Calculations on trigonal Tc2ScHgO8 (P-3m1, trigonal) with r²SCAN+rVV10 yield a magnetisation of 0.040 T and a spin polarisation at Fermi level of 50 %. Calculations on trigonal UInTlCl6 (P-31c, trigonal) with r²SCAN+U yield a magnetisation of 0.073 T. With r²SCAN+rVV10, we obtain for monoclinic Pu2AcK3S6 (C2/m, monoclinic) a magnetisation of 0.35 T. With r²SCAN+U, we obtain for cubic Rh4Cu3SrO12 (Im-3, cubic) a magnetisation of 0.39 T and a spin polarisation at Fermi level of -77 %. With r2SCAN meta-GGA, we obtain for CuAmSe2 (P3m1) a magnetisation of 0.73 T and a spin polarisation at Fermi level of 100 %. With r²SCAN+rVV10, we obtain for hexagonal EuCsS2 (P63/mmc, hexagonal) a magnetisation of 0.58 T and a spin polarisation at Fermi level of 100 %. With r²SCAN+rVV10, we obtain for rhombohedral U3Tl2RbS8 (R3m, rhombohedral) a magnetisation of 0.13 T and a spin polarisation at Fermi level of 100 %. Calculations on orthorhombic RhFeCuO4 (C2221, orthorhombic) with r²SCAN+U yield a magnetisation of 0.63 T. With r2SCAN meta-GGA, we obtain for tetragonal Pt3RhLa2Si4 (P-4m2, tetragonal) a magnetisation of 0.023 T and a spin polarisation at Fermi level of 7 %. Calculations on tetragonal Ga2Zr2Hf (P4/mbm, tetragonal) with r2SCAN meta-GGA yield a magnetisation of 0.12 T and a spin polarisation at Fermi level of -19 %. With r2SCAN meta-GGA, we obtain for Sc2CoAl3 (P63/mmc) a magnetisation of 0.026 T and a spin polarisation at Fermi level of -7 %. With r²SCAN+U+rVV10, we obtain for TlMn3I8 (R-3m) a magnetisation of 0.40 T and a spin polarisation at Fermi level of -9 %. Calculations on NbV5Mn6 (Cmmm) with r2SCAN meta-GGA yield a magnetisation of 0.15 T and a spin polarisation at Fermi level of 12 %. With r²SCAN+U, we obtain for MgFe3Cr2V(PO4)6 (P1) a magnetisation of 0.078 T. Calculations on Na3VP3O9N (P213) with r²SCAN+U yield a magnetisation of 0.11 T. With r²SCAN+U, we obtain for trigonal PuLiCs2Br6 (P-3m1, trigonal) a magnetisation of 0.16 T. With r2SCAN meta-GGA, we obtain for tetragonal Sn3FeCa (I4mm, tetragonal) a magnetisation of 0.17 T and a spin polarisation at Fermi level of -33 %. With r²SCAN+rVV10, we obtain for monoclinic C6H10GdN3O11P2 (C2/c, monoclinic) a magnetisation of 0.24 T. Calculations on orthorhombic UPt3Rb2Se6 (Fmmm, orthorhombic) with r²SCAN+rVV10 yield a magnetisation of 0.071 T. Calculations on monoclinic Li3V2P3O12 with r²SCAN+U yield a magnetisation of 0.21 T. Calculations on orthorhombic La2Si3 (Cmcm, orthorhombic) with r2SCAN meta-GGA yield a magnetisation of 0.019 T and a spin polarisation at Fermi level of -25 %. With r2SCAN meta-GGA, we obtain for Ti4RhGa3 (P4/mmm) a magnetisation of 0.047 T and a spin polarisation at Fermi level of 9 %. With r²SCAN+U, we obtain for triclinic FeNi3La4O12 (P-1, triclinic) a magnetisation of 0.40 T and a spin polarisation at Fermi level of 100 %. With r2SCAN meta-GGA, we obtain for tetragonal PtNi12Sb3 (P4/mmm, tetragonal) a magnetisation of 0.12 T and a spin polarisation at Fermi level of -58 %. Calculations on orthorhombic Fe5Mn2Si8O24 (Pnnm, orthorhombic) with r²SCAN+U yield a magnetisation of 0.10 T. With r2SCAN meta-GGA, we obtain for tetragonal ZnAg2Zr3 (P4/mmm, tetragonal) a magnetisation of 0.11 T and a spin polarisation at Fermi level of 0.0 %. With r²SCAN+rVV10, we obtain for cubic BiHgEuK (F-43m, cubic) a magnetisation of 0.64 T. With r2SCAN meta-GGA, we obtain for monoclinic Pt8Rh2Fe (C2/m, monoclinic) a magnetisation of 0.53 T and a spin polarisation at Fermi level of 8 %. Calculations on monoclinic Sn2GaCa8 (C2/m, monoclinic) with r2SCAN meta-GGA yield a magnetisation of 0.060 T and a spin polarisation at Fermi level of 30 %. With r2SCAN meta-GGA, we obtain for cubic Co5AgS8 (F-43m, cubic) a magnetisation of 0.11 T and a spin polarisation at Fermi level of 89 %. With r²SCAN+U, we obtain for rhombohedral RhNiF6 (R-3, rhombohedral) a magnetisation of 0.37 T. Calculations on monoclinic CuZrF6·4H2O (P21/c, monoclinic) with r²SCAN+rVV10 yield a magnetisation of 0.060 T.